Computed values

tetragonal Fe-Mn-Al compound FeMnAl₂ (P4/mmm) by HSE06 -> DOS within ~0.4 eV of E_F 0.308 states/eV per atom, spin polarisation of the electronic states near the Fermi level -43.05 %, highest spin magnetic moment among all atomic sites 3.639 μB
BaPt2Ga2 (I4/mmm), neutral Pt-on-Ga antisite, 25-atom cell by PBEsol -> DOS within ~0.4 eV of E_F 0.526 states/eV per atom
tetragonal W-Fe-Ir compound WFeIr₆ (P4/mmm) by r²SCAN -> DOS within ~0.4 eV of E_F 0.604 states/eV per atom, highest spin magnetic moment among all atomic sites 3.420 μB
rhombohedral Ti₅Al₂C₂N (R3̄m), neutral oxygen in an interstitial position, 40-atom cell by r²SCAN -> DOS within ~0.4 eV of E_F 0.362 states/eV per atom
orthorhombic Sc-Pd-Ga compound Sc₄PdGa₃ (Pmm2) by PBEsol -> DOS within ~0.4 eV of E_F 0.787 states/eV per atom
trigonal Sc-Co-Zn compound ScCoZn (P31m), neutral cobalt-on-zinc antisite, 27-atom cell by HISS -> DOS within ~0.4 eV of E_F 0.388 states/eV per atom, spin polarisation of the electronic states near the Fermi level 6.41 %, net spin magnetization integrated over the cell 11.67 μB, highest spin magnetic moment among all atomic sites 1.862 μB
hexagonal Ta₄SnC₂As (P6̄m2), tantalum-site hafnium (site 1 of 2), 1 in 16 by r²SCAN+SOC -> DOS within ~0.4 eV of E_F 0.372 states/eV per atom
Ti3IrO (Cmcm) by PBEsol -> DOS within ~0.4 eV of E_F 0.674 states/eV per atom
monoclinic Sn₆AsTe₃S₂ (C2/m) by r²SCAN -> DOS within ~0.4 eV of E_F 0.296 states/eV per atom
monoclinic HfTiMo₂N₂ (hafnium titanium molybdenum nitride) (Pm), neutral molybdenum vacancy (site 1 of 2), 24-atom cell by PBEsol (remark: doubtful: the average over energy may be far from the value at the Fermi level itself, and can even change the other way) -> DOS within ~0.4 eV of E_F 0.502 states/eV per atom
Sc3S4 (Cmmm), P substituting for S (4-fold site), 12.5% P by WC -> DOS within ~0.4 eV of E_F 0.187 states/eV per atom
Mo3Al2C (P4132), Pt substituting for Al, 6.25% Pt by r²SCAN+SOC (remark: doubtful: the cells may differ in a second way, such as a distortion that only some of them made, so their differences needn't come from the stated change) -> DOS within ~0.4 eV of E_F 0.596 states/eV per atom
cubic Si₄Sn₃Ge (P4̄3m), silicon-site gallium, 12.5% Ga by PBEsol -> DOS within ~0.4 eV of E_F 0.184 states/eV per atom
tetragonal Ta-Ru-Al compound TaRu₅Al₄ (P4/mmm) by N12 -> DOS within ~0.4 eV of E_F 0.576 states/eV per atom
Pt3TeS2Se3 (P3m1) by PBEsol (remark: doubtful) -> DOS within ~0.4 eV of E_F 0.279 states/eV per atom
A15 Nb₃Rh, rhodium-site tin, 1 in 8 by r²SCAN+SOC -> DOS within ~0.4 eV of E_F 0.848 states/eV per atom
hexagonal Pt-Zn-Sn compound Pt₂Zn₃Sn₂ (P6₃/mmc), zinc-site aluminum (9-fold site), 1 in 18 by r²SCAN -> DOS within ~0.4 eV of E_F 0.247 states/eV per atom
tetragonal La₂Ir₄GeSi₃ (P4̄m2), neutral iridium self-interstitial, 30-atom cell by PBEsol -> DOS within ~0.4 eV of E_F 0.438 states/eV per atom
rhombohedral Sb (R-3m), Co substituting for Sb, 1 in 32 by r²SCAN -> DOS within ~0.4 eV of E_F 0.309 states/eV per atom
AlB2-type HfB2 (P6/mmm), Cr substituting for Hf, 12.5% Cr by HSE06 -> DOS within ~0.4 eV of E_F 0.130 states/eV per atom
Mg3La4 (Cmmm), neutral Mg vacancy (site 2 of 2), 28-atom cell by r²SCAN+SOC -> DOS within ~0.4 eV of E_F 1.333 states/eV per atom
trigonal Mg₃Y₃PtCuZn (P3), neutral magnesium self-interstitial, 27-atom cell by HSE06 -> DOS within ~0.4 eV of E_F 0.546 states/eV per atom
cubic Ba₄As (barium arsenide) (Pm3̄m), arsenic-site germanium, 25% Ge by r²SCAN (remark: doubtful) -> DOS within ~0.4 eV of E_F 1.002 states/eV per atom
monoclinic Y₅S₇ (yttrium sulfide) (C2/m) by r²SCAN+rVV10 -> DOS within ~0.4 eV of E_F 0.159 states/eV per atom
tetragonal NpOs₂Si₂ (neptunium osmium silicide) (I4/mmm) by HSE06 -> DOS within ~0.4 eV of E_F 0.415 states/eV per atom, spin polarisation of the electronic states near the Fermi level 3.70 %, highest spin magnetic moment among all atomic sites 3.610 μB
tetragonal Sr₂Pd₄P₃Sb (P4̄m2), antimony-site cadmium, 1 in 4 by r²SCAN+SOC -> DOS within ~0.4 eV of E_F 0.479 states/eV per atom
Fe2Co2Al7 (C2/m), Ni substituting for Fe, 1 in 6 by r²SCAN -> DOS within ~0.4 eV of E_F 0.387 states/eV per atom, spin polarisation of the electronic states near the Fermi level -21.21 %, net spin magnetization integrated over the cell 11.06 μB, highest spin magnetic moment among all atomic sites 1.956 μB
tetragonal Ba-La-Pd-Sn compound Ba₂LaPd₄Sn₃ (P4̄m2) by PBEsol -> DOS within ~0.4 eV of E_F 0.621 states/eV per atom
tetragonal MnPdP (manganese palladium phosphide) (P4/nmm), neutral manganese vacancy, 24-atom cell by TM -> DOS within ~0.4 eV of E_F 0.515 states/eV per atom, spin polarisation of the electronic states near the Fermi level -38.84 %, net spin magnetization integrated over the cell 13.2 μB, highest spin magnetic moment among all atomic sites 2.048 μB
tetragonal Nb-Cr-Mn compound Nb₂CrMn (P4/mmm) by HSE06 -> DOS within ~0.4 eV of E_F 0.558 states/eV per atom
orthorhombic CuInHfO₄ (copper indium hafnium oxide) (Pmc2₁), neutral oxygen vacancy (next to 2 Cu and 1 Hf), 28-atom cell by PBEsol -> DOS within ~0.4 eV of E_F 0.201 states/eV per atom
Mg2TiRh4In (P4/mmm), Sn substituting for In, 1 in 4 by HSE06 -> DOS within ~0.4 eV of E_F 0.186 states/eV per atom